First-principles data

r2SCAN gives MgSnSb2 (I-42d) an E_form of -0.22 eV/atom.
r2SCAN gives Li6Os8Rh7 (P-3m1) an E_form of -0.07 eV/atom.
PBEsol predicts that V4Re3Os (Im-3m) has an E_form of -0.34 eV/atom.
r2SCAN predicts that Th2CdP2O2 (P-4m2) has an E_form of -2.37 eV/atom.
r2SCAN gives Rh4Pd6CdSi5 (Pm) an E_form of -0.65 eV/atom.
r2SCAN gives WTc4Si3 (I4/mcm) an E_form of -0.38 eV/atom.
HSE06+D3 predicts that downeyite (SeO2) has an E_form of -0.66 eV/atom. Experiment gives SeO2 (P42/mbc) a formation enthalpy of -225.4 kJ/mol (tetragonal, 298.15 K).
r2SCAN gives Pb4Sn2SbAsO13 (C2) an E_form of -1.54 eV/atom.
PBE0 predicts that Sr(N3)2 (Fddd) has an E_form of -0.09 eV/atom. Experiment gives it a formation enthalpy of 1.7 kcal/mol, or 0.0105 eV/atom.
r2SCAN gives YSc2Zr2N5 (R-3m) an E_form of -2.03 eV/atom.
r2SCAN predicts that TiNb2AlB8 (P6/mmm) has an E_form of -0.67 eV/atom.
r2SCAN predicts that SmLu2Bi3 (P-3m1) has an E_form of -1.00 eV/atom.